Relaxed structures from a DFT study of W substituting for Al at the Σ7 (321)[-111] symmetric tilt grain boundary in CsCl-type RuAl

They can include metastable forms and reference structures, such as a clean host or a free molecule. Learned potentials proposed many of the starting structures, and made any amorphous part.

A periodic cell (Al89Ru90W), relaxed in r2SCAN with the first 24 atoms held:
180
Lattice="8.6113 -6.4441 0 6.889 6.4441 0 0 0 24.3946" pbc="T T T"
Ru 3.424 -1.049 1.202
Ru 8.591 -1.049 1.202
Ru 13.757 -1.049 1.202
Al 6.037 -1.088 1.291
Al 11.203 -1.088 1.291
Al 7.759 5.356 1.291
Al 5.936 -0.895 22.916
Al 11.103 -0.895 22.916
Al 7.659 5.549 22.916
Ru 3.324 -0.909 22.984
Ru 8.491 -0.909 22.984
Ru 13.658 -0.909 22.984
Al 4.276 -3.051 24.081
Al 9.443 -3.051 24.081
Al 5.999 3.393 24.081
Ru 6.864 -3.088 24.207
Ru 12.03 -3.088 24.207
Ru 8.586 3.356 24.207
Al 7.646 -5.486 24.324
Al 4.201 0.958 24.324
Al 9.368 0.958 24.324
Ru 1.652 1.001 24.379
Ru 6.818 1.001 24.379
Ru 11.985 1.001 24.379
Ru 8.757 -5.134 2.074
Ru 5.314 1.312 2.074
Ru 10.479 1.317 2.072
Al 2.762 1.306 2.18
Al 7.929 1.31 2.182
Al 13.096 1.31 2.179
Ru 5.096 -2.881 2.704
Ru 10.259 -2.883 2.695
Ru 6.817 3.564 2.706
Al 7.682 -2.848 2.757
Al 4.24 3.595 2.759
Al 9.405 3.597 2.762
Ru 1.736 -0.543 3.621
Al 4.331 -0.547 3.631
Ru 6.903 -0.543 3.619
Al 9.5 -0.539 3.628
Ru 12.071 -0.541 3.612
Al 14.666 -0.546 3.637
Ru 6.954 -4.66 4.453
Al 9.544 -4.674 4.485
Ru 3.51 1.779 4.452
Al 6.102 1.772 4.486
Ru 8.677 1.782 4.459
Al 11.267 1.77 4.487
Al 11.176 -2.393 5.123
Ru 3.451 -2.381 5.176
Al 6.018 -2.389 5.158
Ru 8.62 -2.373 5.168
Ru 5.171 4.064 5.182
Al 7.741 4.056 5.162
Al 2.612 -0.074 6.011
Ru 5.199 -0.082 6.006
Al 7.783 -0.077 6.013
Ru 10.371 -0.087 6.013
Al 12.947 -0.074 5.987
Ru 6.917 6.372 6.022
Al 7.84 -4.185 6.831
Ru 10.401 -4.199 6.845
Al 4.378 2.22 6.835
Ru 6.942 2.227 6.855
Al 9.541 2.233 6.854
Ru 12.122 2.226 6.851
Al 4.319 -1.921 7.561
Ru 6.906 -1.936 7.571
Al 9.471 -1.918 7.56
Ru 12.072 -1.936 7.557
Al 6.062 4.517 7.551
Ru 8.636 4.516 7.574
Al 6.066 0.342 8.386
Al 0.906 0.381 8.393
Ru 3.495 0.393 8.395
Ru 8.653 0.382 8.406
Al 11.207 0.392 8.383
Ru 13.811 0.383 8.389
Al 7.873 2.715 9.242
Al 11.284 -3.759 9.255
Al 6.143 -3.722 9.25
Ru 8.706 -3.734 9.283
Ru 5.247 2.699 9.272
Ru 10.438 2.707 9.278
Al 2.566 -1.469 9.896
Al 7.681 -1.474 9.903
W 12.914 -1.462 9.898
Ru 5.136 -1.495 9.978
Ru 10.335 -1.493 9.974
Ru 6.906 4.955 9.967
Al 7.829 -5.531 10.727
Al 4.369 0.893 10.725
Al 9.528 0.928 10.724
Ru 1.814 0.922 10.803
Ru 12.146 0.942 10.781
Ru 6.966 0.955 10.782
Al 9.477 -3.363 11.939
Al 6.03 3.114 11.927
Al 11.2 3.079 11.949
Ru 6.888 -3.343 12.03
Ru 3.443 3.097 12.031
Ru 8.609 3.11 12.024
Al 6.092 -0.928 12.127
Al 7.796 5.508 12.147
Ru 3.47 -0.976 12.185
Ru 8.638 -0.959 12.152
Al 11.232 -0.927 12.154
Ru 13.789 -0.933 12.194
Ru 1.748 1.048 13.414
Ru 6.915 1.063 13.403
Ru 12.081 1.06 13.411
Al 7.762 -5.359 13.503
Al 4.312 1.071 13.495
Al 9.476 1.063 13.497
Ru 5.028 -1.328 14.278
Ru 10.191 -1.344 14.296
Ru 6.752 5.091 14.298
Al 2.406 -1.316 14.388
Al 7.58 -1.311 14.365
Al 12.734 -1.315 14.393
Ru 8.685 -3.565 14.917
Ru 5.238 2.878 14.912
Ru 10.399 2.877 14.911
Al 6.098 -3.596 14.969
Al 11.268 -3.604 14.977
Al 7.827 2.837 14.977
Al 0.832 0.539 15.837
Ru 3.429 0.541 15.826
Al 6.002 0.541 15.83
Ru 8.594 0.539 15.824
Al 11.166 0.54 15.832
Ru 13.762 0.541 15.824
Al 4.236 -1.77 16.687
Ru 6.826 -1.778 16.657
Al 9.4 -1.768 16.698
Ru 11.99 -1.781 16.672
Al 5.955 4.678 16.7
Ru 8.549 4.666 16.673
Al 7.756 -4.053 17.364
Ru 10.323 -4.062 17.383
Al 4.313 2.389 17.366
Ru 6.878 2.383 17.382
Al 9.48 2.388 17.364
Ru 12.045 2.382 17.381
Ru 8.578 -6.359 18.22
Al 2.552 0.085 18.215
Ru 5.133 0.083 18.213
Al 7.717 0.083 18.213
Ru 10.3 0.084 18.216
Al 12.885 0.083 18.214
Ru 3.382 -2.225 19.052
Al 5.953 -2.227 19.051
Ru 8.547 -2.225 19.056
Al 11.118 -2.227 19.059
Ru 5.103 4.219 19.058
Al 7.673 4.216 19.058
Ru 6.871 -4.504 19.774
Al 9.461 -4.516 19.769
Ru 3.427 1.94 19.775
Al 6.016 1.926 19.767
Ru 8.593 1.939 19.774
Al 11.182 1.927 19.766
Ru 1.676 -0.378 20.598
Al 4.268 -0.359 20.597
Ru 6.842 -0.378 20.596
Al 9.434 -0.359 20.598
Ru 12.009 -0.376 20.598
Al 14.6 -0.359 20.6
Ru 5.052 -2.691 21.471
Al 7.622 -2.704 21.455
Ru 10.22 -2.691 21.474
Al 4.177 3.74 21.456
Al 9.345 3.74 21.453
Ru 6.775 3.752 21.474
Al 2.626 1.492 22.098
Al 7.793 1.491 22.097
Al 12.959 1.492 22.098
Ru 8.634 -4.942 22.179
Ru 5.191 1.502 22.179
Ru 10.357 1.502 22.178

A periodic cell (Al89Ru90W), relaxed in r2SCAN with the first 24 atoms held:
180
Lattice="8.6113 -6.4441 0 6.889 6.4441 0 0 0 24.3946" pbc="T T T"
Ru 3.424 -1.049 1.202
Ru 8.591 -1.049 1.202
Ru 13.757 -1.049 1.202
Al 6.037 -1.088 1.291
Al 11.203 -1.088 1.291
Al 7.759 5.356 1.291
Al 5.936 -0.895 22.916
Al 11.103 -0.895 22.916
Al 7.659 5.549 22.916
Ru 3.324 -0.909 22.984
Ru 8.491 -0.909 22.984
Ru 13.658 -0.909 22.984
Al 4.276 -3.051 24.081
Al 9.443 -3.051 24.081
Al 5.999 3.393 24.081
Ru 6.864 -3.088 24.207
Ru 12.03 -3.088 24.207
Ru 8.586 3.356 24.207
Al 7.646 -5.486 24.324
Al 4.201 0.958 24.324
Al 9.368 0.958 24.324
Ru 1.652 1.001 24.379
Ru 6.818 1.001 24.379
Ru 11.985 1.001 24.379
Ru 8.751 -5.122 2.073
Ru 5.307 1.322 2.073
Ru 10.475 1.322 2.073
Al 2.757 1.317 2.18
Al 7.924 1.316 2.181
Al 13.091 1.317 2.181
Ru 5.085 -2.872 2.707
Ru 10.252 -2.872 2.707
Ru 6.808 3.572 2.707
Al 7.674 -2.841 2.761
Al 4.229 3.603 2.76
Al 9.396 3.603 2.76
Ru 1.727 -0.532 3.617
Al 4.322 -0.533 3.63
Ru 6.895 -0.534 3.62
Al 9.489 -0.533 3.631
Ru 12.059 -0.533 3.619
Al 14.655 -0.532 3.631
Al 9.533 -4.659 4.483
Ru 6.943 -4.648 4.46
Ru 3.498 1.796 4.458
Al 6.089 1.784 4.484
Ru 8.666 1.796 4.46
Al 11.257 1.784 4.485
Ru 3.434 -2.368 5.174
Al 6 -2.375 5.159
Ru 8.601 -2.366 5.175
Al 11.167 -2.374 5.159
Ru 5.156 4.078 5.173
Al 7.722 4.07 5.154
Al 2.596 -0.061 6.003
Ru 5.182 -0.061 6.006
Al 7.766 -0.058 6.009
Ru 10.349 -0.059 6.01
Al 12.932 -0.059 6.01
Ru 6.904 6.386 6.008
Ru 10.373 -4.194 6.848
Ru 6.93 2.251 6.847
Al 7.805 -4.19 6.859
Ru 12.096 2.249 6.85
Al 4.36 2.256 6.852
Al 9.528 2.253 6.862
Al 6.012 4.553 7.547
Al 4.291 -1.897 7.55
Ru 6.885 -1.909 7.564
Al 9.458 -1.896 7.555
Ru 12.046 -1.908 7.567
Ru 8.601 4.531 7.56
Al 0.865 0.395 8.391
Ru 3.457 0.411 8.386
Al 6.032 0.394 8.386
Ru 8.626 0.411 8.4
Al 11.199 0.395 8.395
Ru 13.794 0.413 8.401
Al 6.142 -3.703 9.245
Al 11.299 -3.701 9.244
Ru 8.709 -3.701 9.289
Al 7.856 2.736 9.251
Ru 10.43 2.741 9.294
Ru 5.26 2.751 9.267
Al 2.475 -1.447 9.866
Al 7.647 -1.448 9.893
Al 12.812 -1.435 9.886
Ru 5.096 -1.473 9.962
Ru 10.255 -1.464 9.976
Ru 6.814 4.978 9.965
Al 7.796 -5.492 10.722
Al 4.359 0.959 10.673
Al 9.512 0.958 10.722
Ru 1.787 0.967 10.784
Ru 6.948 0.954 10.771
Ru 12.121 0.986 10.791
Al 9.47 -3.349 12.027
Al 6.04 3.075 11.979
Ru 6.887 -3.337 12.073
Ru 13.799 -0.964 12.131
Ru 3.463 -0.916 12.086
Al 6.073 -0.939 12.118
Ru 8.629 -0.939 12.137
Al 11.253 -0.913 12.116
Ru 3.461 3.078 12.083
Ru 8.593 3.08 12.105
Al 11.194 3.115 12.062
Al 7.804 5.502 12.113
Ru 1.764 1.04 13.409
Ru 6.939 1.021 13.423
Ru 12.114 1.037 13.407
Al 7.762 -5.422 13.5
W 4.369 1.027 13.482
Al 9.538 1.031 13.498
Al 2.473 -1.353 14.319
Ru 5.101 -1.388 14.304
Ru 10.242 -1.364 14.27
Ru 6.782 5.052 14.269
Al 7.643 -1.369 14.362
Al 12.785 -1.321 14.365
Ru 8.695 -3.617 14.916
Ru 10.427 2.855 14.908
Al 6.13 -3.649 14.988
Al 11.258 -3.59 14.981
Al 7.854 2.82 14.973
Ru 5.244 2.866 14.951
Al 0.848 0.498 15.823
Ru 3.463 0.536 15.797
Al 6.048 0.503 15.848
Ru 8.617 0.514 15.817
Al 11.189 0.514 15.829
Ru 13.783 0.513 15.833
Ru 8.591 4.658 16.638
Al 4.264 -1.793 16.691
Ru 6.856 -1.805 16.658
Al 9.434 -1.794 16.677
Ru 12.028 -1.797 16.66
Al 6.003 4.68 16.706
Al 7.779 -4.073 17.371
Ru 10.347 -4.094 17.374
Al 4.328 2.381 17.394
Ru 6.893 2.37 17.373
Al 9.494 2.375 17.36
Ru 12.064 2.363 17.384
Ru 8.599 -6.369 18.221
Al 2.56 0.056 18.238
Ru 5.14 0.069 18.205
Al 7.733 0.066 18.213
Ru 10.316 0.067 18.212
Al 12.902 0.067 18.217
Ru 8.571 -2.237 19.049
Al 11.139 -2.245 19.047
Al 7.7 4.206 19.042
Ru 3.402 -2.241 19.052
Al 5.971 -2.238 19.051
Ru 5.126 4.211 19.06
Ru 6.883 -4.516 19.776
Al 9.474 -4.524 19.769
Ru 3.438 1.926 19.78
Al 6.029 1.914 19.762
Ru 8.606 1.926 19.77
Al 11.195 1.915 19.766
Ru 1.685 -0.388 20.604
Al 4.28 -0.37 20.596
Ru 6.853 -0.387 20.595
Al 9.444 -0.37 20.598
Ru 12.019 -0.388 20.596
Al 14.612 -0.366 20.6
Ru 5.063 -2.699 21.475
Al 7.633 -2.709 21.45
Ru 10.231 -2.697 21.474
Al 4.187 3.733 21.455
Ru 6.786 3.746 21.471
Al 9.354 3.732 21.451
Al 2.632 1.488 22.1
Al 7.799 1.486 22.095
Al 12.965 1.486 22.097
Ru 8.641 -4.945 22.18
Ru 5.199 1.497 22.179
Ru 10.364 1.496 22.178

A periodic cell (Al89Ru90W), relaxed in r2SCAN with the first 24 atoms held:
180
Lattice="8.6113 -6.4441 0 6.889 6.4441 0 0 0 24.3946" pbc="T T T"
Ru 3.424 -1.049 1.202
Ru 8.591 -1.049 1.202
Ru 13.757 -1.049 1.202
Al 6.037 -1.088 1.291
Al 11.203 -1.088 1.291
Al 7.759 5.356 1.291
Al 5.936 -0.895 22.916
Al 11.103 -0.895 22.916
Al 7.659 5.549 22.916
Ru 3.324 -0.909 22.984
Ru 8.491 -0.909 22.984
Ru 13.658 -0.909 22.984
Al 4.276 -3.051 24.081
Al 9.443 -3.051 24.081
Al 5.999 3.393 24.081
Ru 6.864 -3.088 24.207
Ru 12.03 -3.088 24.207
Ru 8.586 3.356 24.207
Al 7.646 -5.486 24.324
Al 4.201 0.958 24.324
Al 9.368 0.958 24.324
Ru 1.652 1.001 24.379
Ru 6.818 1.001 24.379
Ru 11.985 1.001 24.379
Ru 8.753 -5.131 2.072
Ru 5.309 1.315 2.074
Ru 10.474 1.315 2.071
Al 2.758 1.31 2.18
Al 7.925 1.312 2.18
Al 13.091 1.309 2.181
Ru 5.09 -2.877 2.703
Ru 10.257 -2.879 2.701
Al 7.675 -2.85 2.745
Ru 6.812 3.566 2.704
Al 4.233 3.597 2.757
Al 9.4 3.597 2.756
Ru 1.731 -0.543 3.616
Al 4.325 -0.543 3.63
Ru 6.897 -0.54 3.616
Al 9.493 -0.54 3.625
Ru 12.065 -0.542 3.618
Al 14.66 -0.541 3.631
Ru 6.95 -4.656 4.457
Al 9.54 -4.674 4.477
Ru 3.505 1.786 4.455
Al 6.095 1.776 4.484
Ru 8.671 1.789 4.458
Al 11.262 1.777 4.475
Ru 3.438 -2.379 5.172
Al 6.006 -2.381 5.155
Ru 8.602 -2.381 5.154
Al 11.173 -2.385 5.153
Ru 5.162 4.067 5.172
Al 7.728 4.062 5.16
Al 2.603 -0.074 6.001
Ru 5.189 -0.072 6.005
Al 7.773 -0.068 6.004
Ru 10.356 -0.068 5.995
Al 12.941 -0.069 6.008
Ru 6.91 6.375 6.01
Ru 10.38 -4.211 6.837
Ru 6.937 2.237 6.848
Ru 12.104 2.241 6.835
Al 7.812 -4.202 6.858
Al 4.367 2.241 6.851
Al 9.533 2.239 6.859
Al 9.457 -1.918 7.501
Al 4.304 -1.917 7.551
Ru 6.896 -1.918 7.56
Ru 12.059 -1.92 7.561
Al 6.029 4.536 7.556
Ru 8.618 4.522 7.568
Al 0.876 0.382 8.395
Ru 3.471 0.385 8.38
Al 6.048 0.372 8.386
Ru 8.646 0.389 8.4
Al 11.216 0.391 8.363
Ru 13.802 0.404 8.403
Al 6.157 -3.712 9.219
Al 11.324 -3.741 9.212
Al 7.869 2.727 9.246
Ru 8.724 -3.707 9.294
Ru 5.27 2.709 9.276
Ru 10.44 2.712 9.288
Al 2.512 -1.464 9.896
Al 7.669 -1.46 9.892
Ru 10.297 -1.493 9.907
Al 12.875 -1.475 9.869
Ru 5.121 -1.501 9.958
Ru 6.848 4.958 9.971
Al 7.811 -5.523 10.713
Al 4.372 0.889 10.679
Al 9.506 0.943 10.723
Ru 12.117 0.946 10.788
Ru 1.808 0.971 10.786
Ru 6.959 0.959 10.788
Ru 6.861 -3.367 12.049
Al 9.434 -3.362 12.01
Ru 3.423 3.089 12.001
Al 6.039 3.114 11.978
Al 11.188 3.098 11.995
W 11.167 -0.959 12.142
Ru 3.449 -0.941 12.147
Al 6.044 -0.937 12.121
Ru 8.582 -0.941 12.134
Ru 13.751 -0.945 12.148
Ru 8.602 3.127 12.056
Al 7.791 5.535 12.124
Ru 12.1 1.044 13.414
Ru 1.786 1.059 13.403
Ru 6.927 1.051 13.404
Al 7.792 -5.406 13.496
Al 4.342 1.031 13.509
Al 9.482 1.043 13.477
Ru 5.059 -1.364 14.289
Ru 6.789 5.08 14.282
Ru 10.245 -1.357 14.366
Al 2.445 -1.335 14.364
Al 7.609 -1.32 14.358
Al 12.819 -1.332 14.406
Ru 8.705 -3.561 14.898
Ru 5.253 2.849 14.927
Ru 10.419 2.844 14.901
Al 6.126 -3.594 15.001
Al 11.292 -3.633 15.005
Al 7.843 2.831 14.968
Al 0.85 0.529 15.822
Ru 3.445 0.52 15.831
Al 6.02 0.518 15.832
Ru 8.619 0.525 15.819
Ru 13.779 0.544 15.82
Al 11.193 0.543 15.864
Al 4.253 -1.786 16.686
Ru 6.847 -1.779 16.663
Ru 12.007 -1.787 16.671
Al 5.978 4.671 16.69
Ru 8.568 4.655 16.66
Al 9.403 -1.787 16.751
Al 7.769 -4.058 17.368
Ru 10.333 -4.075 17.39
Al 4.322 2.379 17.373
Ru 6.89 2.374 17.377
Al 9.491 2.379 17.363
Ru 12.059 2.379 17.394
Ru 8.589 -6.366 18.213
Al 2.561 0.072 18.215
Ru 5.143 0.073 18.217
Al 7.729 0.079 18.216
Ru 10.311 0.079 18.229
Al 12.898 0.077 18.213
Ru 3.391 -2.232 19.053
Al 5.963 -2.231 19.055
Ru 8.554 -2.234 19.078
Al 11.13 -2.236 19.06
Ru 5.115 4.213 19.055
Al 7.684 4.211 19.05
Ru 6.879 -4.509 19.777
Al 9.469 -4.527 19.772
Ru 3.434 1.931 19.778
Al 6.023 1.921 19.764
Ru 8.6 1.935 19.774
Al 11.191 1.924 19.774
Ru 1.682 -0.384 20.598
Al 4.273 -0.366 20.599
Ru 6.848 -0.381 20.599
Al 9.441 -0.361 20.605
Ru 12.016 -0.382 20.598
Al 14.608 -0.364 20.597
Ru 5.058 -2.694 21.475
Al 7.623 -2.71 21.468
Ru 10.225 -2.696 21.477
Al 4.183 3.737 21.455
Ru 6.781 3.749 21.473
Al 9.35 3.737 21.454
Al 2.629 1.488 22.099
Al 7.796 1.49 22.098
Al 12.961 1.488 22.098
Ru 8.638 -4.947 22.181
Ru 5.194 1.5 22.178
Ru 10.359 1.5 22.181

A slab (Al89Ru90W, net moment 7.1 μB), relaxed in r2SCAN with the first 24 atoms held:
180
Lattice="8.6113 -6.4441 0 6.889 6.4441 0 0 0 36.19" pbc="T T F"
Al 6.046 -1.102 15.931
Al 11.212 -1.102 15.931
Al 7.768 5.342 15.931
Ru 3.434 -1.059 16.024
Ru 8.601 -1.059 16.024
Ru 13.768 -1.059 16.024
Ru 1.659 0.991 17.229
Ru 6.826 0.991 17.229
Ru 11.992 0.991 17.229
Al 7.652 -5.491 17.29
Al 4.207 0.953 17.29
Al 9.374 0.953 17.29
Ru 6.867 -3.093 17.421
Ru 12.033 -3.093 17.421
Ru 8.589 3.351 17.421
Al 4.282 -3.061 17.555
Al 9.449 -3.061 17.555
Al 6.005 3.383 17.555
Ru 3.332 -0.911 18.633
Ru 8.499 -0.911 18.633
Ru 13.665 -0.911 18.633
Al 5.945 -0.894 18.704
Al 11.111 -0.894 18.704
Al 7.667 5.55 18.704
Al 7.631 -5.663 6.506
Al 4.186 0.781 6.506
Al 9.353 0.781 6.506
Ru 1.624 0.767 6.578
Ru 6.791 0.767 6.578
Ru 11.958 0.767 6.578
Ru 5.246 -1.435 7.225
Ru 10.412 -1.435 7.224
Ru 6.968 5.009 7.225
Al 2.676 -1.514 7.281
Al 7.843 -1.514 7.281
Al 13.01 -1.514 7.281
Ru 8.778 -3.811 7.876
Ru 5.334 2.633 7.876
Ru 10.501 2.633 7.875
Al 6.173 -3.741 7.993
Al 11.34 -3.742 7.993
Al 7.895 2.703 7.993
Ru 3.468 0.365 8.843
Ru 8.635 0.365 8.843
Ru 13.802 0.365 8.843
Al 0.883 0.329 8.905
Al 6.05 0.329 8.906
Al 11.217 0.329 8.905
Ru 6.952 -1.952 9.628
Ru 12.119 -1.952 9.628
Al 4.36 -1.943 9.614
Al 9.527 -1.943 9.614
Al 6.082 4.501 9.614
Ru 8.674 4.492 9.628
Al 7.852 -4.229 10.344
Al 4.407 2.215 10.344
Al 9.574 2.215 10.344
Ru 10.421 -4.228 10.375
Ru 6.976 2.216 10.375
Ru 12.143 2.216 10.375
Al 2.618 -0.106 11.22
Ru 5.199 -0.101 11.215
Al 7.785 -0.106 11.22
Ru 10.366 -0.101 11.215
Al 12.952 -0.106 11.22
Ru 6.921 6.343 11.215
Ru 3.467 -2.402 12.016
Al 6.038 -2.399 12.049
Ru 8.634 -2.402 12.016
Al 11.204 -2.399 12.049
Ru 5.189 4.042 12.016
Al 7.76 4.045 12.049
Al 9.552 -4.683 12.733
Al 6.108 1.761 12.733
Al 11.274 1.761 12.733
Ru 6.961 -4.679 12.75
Ru 3.517 1.765 12.75
Ru 8.684 1.765 12.75
Ru 1.738 -0.558 13.602
Al 4.332 -0.572 13.589
Ru 6.904 -0.559 13.602
Al 9.499 -0.572 13.589
Ru 12.071 -0.558 13.602
Al 14.666 -0.572 13.588
Al 7.702 -2.863 14.444
Al 4.257 3.582 14.444
Al 9.424 3.581 14.444
Ru 5.109 -2.897 14.514
Ru 10.276 -2.897 14.514
Ru 6.831 3.547 14.514
Al 2.777 1.297 15.031
Al 7.944 1.297 15.032
Al 13.111 1.297 15.032
Ru 8.77 -5.151 15.141
Ru 5.326 1.293 15.141
Ru 10.492 1.293 15.141
Ru 8.639 -4.949 19.434
Ru 5.196 1.496 19.434
Ru 10.361 1.497 19.433
Al 2.627 1.491 19.509
Al 7.794 1.493 19.509
Al 12.96 1.494 19.508
Ru 5.067 -2.689 20.149
Ru 10.233 -2.69 20.145
Al 7.637 -2.706 20.171
Al 4.193 3.738 20.172
Al 9.358 3.738 20.171
Ru 6.788 3.756 20.15
Ru 1.685 -0.378 21.029
Al 4.281 -0.357 21.028
Ru 6.854 -0.377 21.028
Al 9.45 -0.355 21.028
Ru 12.02 -0.377 21.024
Al 14.615 -0.359 21.033
Ru 6.863 -4.508 21.83
Al 9.449 -4.519 21.844
Ru 3.418 1.935 21.832
Al 6.005 1.927 21.845
Ru 8.585 1.936 21.834
Al 11.171 1.922 21.845
Ru 3.393 -2.215 22.575
Al 5.967 -2.221 22.575
Ru 8.563 -2.21 22.571
Al 11.132 -2.222 22.565
Ru 5.113 4.23 22.58
Al 7.69 4.223 22.583
Ru 8.574 -6.355 23.437
Al 2.551 0.082 23.418
Ru 5.133 0.086 23.428
Al 7.723 0.085 23.42
Ru 10.303 0.079 23.436
Al 12.884 0.082 23.407
Ru 10.313 -4.057 24.223
Al 7.739 -4.036 24.199
Al 4.284 2.393 24.206
Ru 6.859 2.38 24.228
Al 9.448 2.396 24.212
Ru 12.035 2.377 24.219
Al 4.253 -1.769 24.97
Ru 6.838 -1.766 24.973
Al 9.417 -1.77 24.981
Ru 12.007 -1.762 24.995
Al 5.983 4.675 24.967
Ru 8.562 4.684 24.989
Al 6.034 0.533 25.83
Ru 8.599 0.538 25.817
Ru 13.755 0.543 25.81
Al 0.86 0.554 25.838
Ru 3.439 0.552 25.807
Al 11.175 0.563 25.836
Al 6 -3.592 26.605
Ru 8.582 -3.612 26.599
Al 11.152 -3.621 26.616
Ru 5.148 2.836 26.607
Al 7.736 2.828 26.609
Ru 10.313 2.843 26.594
Al 2.567 -1.311 27.331
Ru 5.122 -1.289 27.342
Al 7.665 -1.328 27.314
Ru 6.871 5.134 27.344
Ru 10.272 -1.289 27.378
W 12.883 -1.319 27.406
Al 7.768 -5.432 28.207
Al 4.325 1.008 28.2
Al 9.489 1.049 28.195
Ru 1.753 0.977 28.295
Ru 6.93 0.994 28.312
Ru 12.067 1.028 28.289
Al 9.464 -3.187 28.942
Al 4.298 -3.111 28.934
Ru 6.868 -3.12 28.994
Ru 12.025 -3.128 29.004
Al 6.035 3.291 28.982
Ru 8.598 3.348 28.981
Ru 8.493 -0.899 29.618
Ru 3.33 -0.874 29.673
Al 5.88 -0.873 29.681
Ru 13.703 -0.864 29.711
Al 11.078 -0.849 29.724
Al 7.638 5.568 29.686
